According to TPSS, tetragonal Y2CoNi4Si3 (#115) (under uniaxial strain of +2% in the [100] direction) has a total magnetic moment per atom of 0.2 μB per atom.